First-principles data

r²SCAN run on orthorhombic SnAu3La3Mg2 [No. 38], gallium substituting for magnesium, 1 out of 8 finished: density of states within about 0.4 eV of the Fermi energy = 0.582 states/eV per atom
r²SCAN run on cubic Fe3Ge [No. 221], nickel substituting for germanium, 1 out of 8 finished: density of states within about 0.4 eV of the Fermi energy = 0.557 states/eV per atom, spin polarization around the Fermi energy = -22.74 %, maximum site-projected spin moment = 2.706 μB
r2SCAN+SOC run on YPdGa [Pnma] finished: density of states within about 0.4 eV of the Fermi energy = 0.564 states/eV per atom
HISS run on rhombohedral La8Ge3Se5 [No. 166], phosphorus substituting for selenium (site 1 of 3), 1 out of 10 finished: density of states within about 0.4 eV of the Fermi energy = 0.205 states/eV per atom